cubic yttrium oxide [Ia-3], Hf_Y-Hᵢ associate, charge +1, spin 1/2, on the Y site with 6 O at a mean 2.28 Å, about C1 symmetry, nucleus: Y with 6 O at 2.26 to 2.33 Å and 1 H at 2.41 Å, 2.41 Å from the atom with the most spin by DD-PBE0 on HSE06 geometries (remark: this charge is never the stable one) => local spin population from Voronoi analysis -0.004 electrons